{"compound": "ordered Ga0.5Al0.5P0.5Sb0.5", "space_group": "Pmm2, #25", "system": "keeping the GaAlAsSb lattice", "method": "DFT-HSE06", "remark": "doubtful: the step to a band edge, which was taken from another method's bands, may not hold here", "computed direct gap E_g,dir [eV]": 0.970}
{"compound": "ordered PbZr0.5Ti0.5O3", "space_group": "R3m, #160", "method": "DFT (LDA)", "remark": "doubtful: it includes the strain energy of another functional's geometry", "structural energy difference relative to the I4mm form [meV/atom]": -0.94}
{"compound": "N6NbZr5", "space_group": "C2/m, #12", "method": "DFT (LDA)", "volume [Å³ per atom]": 11.4}
{"compound": "PbF2", "space_group": "Fm-3m", "system": "at 2.5 GPa", "expt.": "PbF2 (cubic, Fm-3m) at ambient pressure: band gap 5.0 eV", "method": "PBE0@PBE", "computed E_gap [eV]": 6.42}
{"compound": "Ge2Si9C", "space_group": "P3m1", "system": "-0.8% biaxial strain in the (0001) plane", "method": "LAK", "N(E) within ~0.4 eV of E_F [states/eV per atom]": 0.040}
{"compound": "AuCoHfLa", "space_group": "Amm2, #38", "method": "PW91", "volume [Å³ per atom]": 21.2}
{"compound": "ordered Ge0.5Si0.5SSe", "space_group": "P1, #1", "system": "P1 configuration, 58% heteroatomic pairs", "method": "PET-OMAD-S (machine-learned potential)", "arithmetic mean of the Voigt and Reuss shear moduli [GPa]": 14.50, "E_VRH [GPa]": 35.56, "highest Γ-point phonon frequency of the simulation cell [1/cm]": 522.6, "relative energy vs. the C2 ordering with 67% heteroatomic pairs [meV/atom]": 0.294, "Voigt-Reuss-Hill Poisson ratio ν_VRH": 0.226, "longitudinal wave speed c_L in a polycrystal [km s⁻¹]": 3.345}
{"compound": "Cr3MnSe4", "space_group": "P2/m, #10", "system": "+2.4% uniaxial strain parallel to [100]", "method": "DFT-PBEsol", "longest Se–neighbour distance in the first coordination sphere [Å]": 2.580, "strain averaged over the two transverse directions [%]": -0.908}
{"compound": "ordered LiInSe0.5S1.5", "space_group": "C2, #5", "method": "DFT-r2SCAN", "polycrystalline shear wave velocity [km s⁻¹]": 2.162, "Debye temperature from elastic constants [K]": 250.7}
{"compound": "B2 YZn", "space_group": "Pm-3m, #221", "method": "DFT-r2SCAN", "remark": "without LO-TO splitting", "ω_max(Γ) [1/cm]": 149}
{"compound": "ordered BaZr0.5Hf0.5O3", "space_group": "P4/mmm, #123", "method": "SevenNet-l3i5 (machine-learned potential)", "E_f [eV atom⁻¹]": -3.31}
{"compound": "Pt3Sn2Zn3", "space_group": "Pmm2, #25", "system": "-1% uniaxial strain parallel to [100]", "method": "DFT-r2SCAN", "volume [Å³ per atom]": 16.7}